Simulation summary

1. anosovite-type tantalum(V) nitride, substitutional Pd impurity at the Ta site, on the 4c site with 6 N neighbours at a mean 2.08 Å: r²SCAN distance from the Pd atom to its nearest neighbour, N (charge +3) 2.03 Å, displacement of the Pd atom from the lattice site (charge +3) 0.84 Å, distance from the Pd atom to its nearest neighbour, N (charge -1) 2.03 Å, displacement of the Pd atom from the lattice site (charge -1) 0.04 Å, distance from the Pd atom to its nearest neighbour, N (charge -2) 1.98 Å, displacement of the Pd atom from the lattice site (charge -2) 0.14 Å
2. Al7BN8 in Cm, No. 8, substitutional Pd impurity at the Al site, an ordered alloy, on the 4b site with 4 N neighbours at a mean 1.90 Å: DD-RSH-CAM distance from the Pd atom to its nearest neighbour, N (charge -3) 2.08 Å, displacement of the Pd atom from the lattice site (charge -3) 0.63 Å
3. ScAl7N8 in Cm, interstitial Pd, an ordered alloy: DD-RSH-CAM distance from the Pd atom to its nearest neighbour, N (charge +4) 1.97 Å, distance from the Pd atom to its nearest neighbour, N (charge +2) 2.14 Å, distance from the Pd atom to its nearest neighbour, N (charge +1) 2.01 Å, distance from the Pd atom to its nearest neighbour, N (charge 0) 1.99 Å, distance from the Pd atom to its nearest neighbour, N (charge -2) 2.14 Å